Compound; Space group; Case; Method; Result; experiment
c-zirconium(IV) nitride; I4̄3d; +0.5% (110) biaxial strain; hybrid DFT (HSE06); "mass per unit volume 7.114 g/cc; mean distance to the closest neighbouring atom 2.205 Å; d_min(N–first shell) 2.205 Å; longest N bond length in the first coordination shell 2.654 Å; strain perpendicular to the (110) plane -0.338 %"; unstrained Zr3N4 (cubic (c-Zr3N4), I-43d): density = 7.15 g/cm³
rhombohedral KAg₂SbCl₆; R3̄; -; DFT (r2SCAN); "mass per unit volume 3.223 g/cc; mean distance to the closest neighbouring atom 2.730 Å; a 6.887 Å; length of lattice vector c 22.18 Å; ⟨dNN⟩ (Sb site, 6-fold coordination) 2.673 Å"; -